Simulation summary

- perovskite-type SrZrO3 with 2 Y and 1 vacancy, both on the Sr sublattice, per 8 formula units, cell relaxed to zero stress, most favorable configuration found, in space group Pm, pseudocubic coordinate system with a ≤ b ≤ c: DFT-PBEsol (remark: the same calculation in r2SCAN+rVV10 missed its lab check; the cell is polar, so this may be a frozen ferroelectric's response) soft-mode frequency along a 82 cm-1, soft-mode frequency along b 224 cm-1, soft-mode frequency along c 235 cm-1, soft-mode share of the ionic permittivity along a 0.25, soft-mode share of the ionic permittivity along b 0.32, soft-mode share of the ionic permittivity along c 0.15
- perovskite-type BaTiO3 in which lanthanum replaces 4 of the barium atoms and gallium replaces 4 of the titanium atoms in 8 formula units, single SQS, fully relaxed, space group Cc, pseudocubic a ≤ b ≤ c: r2SCAN+rVV10 (remark: this method missed its lab check) soft-mode frequency along a 81 cm-1, soft-mode frequency along b 81 cm-1, soft-mode frequency along c 93 cm-1, soft-mode share of the ionic permittivity along a 0.13, soft-mode share of the ionic permittivity along b 0.13, soft-mode share of the ionic permittivity along c 0.20
- rock-salt BaO supercell with 2 of its 16 Ba atoms replaced by Mg, a single stress-free quasirandom cell with Cm symmetry, pseudocubic lattice constants a ≤ b ≤ c: r2SCAN+rVV10 (remark: this method missed its lab check) soft-mode frequency along a 150 cm-1, soft-mode frequency along b 150 cm-1, soft-mode frequency along c 140 cm-1, soft-mode share of the ionic permittivity along a 0.25, soft-mode share of the ionic permittivity along b 0.25, soft-mode share of the ionic permittivity along c 0.18
- anatase TiO2/SnO2 (100) superlattice, 2 and 2 cation planes in turn, stress-free, space group Pmna, the ideal anatase cell's axes: DFT (LDA) (remark: the same calculation in r2SCAN+rVV10 missed its lab check) soft-mode frequency along a 250 cm-1, soft-mode frequency along b 86 cm-1, soft-mode frequency along c 303 cm-1, soft-mode share of the ionic permittivity along a 0.44, soft-mode share of the ionic permittivity along b 0.21, soft-mode share of the ionic permittivity along c 0.50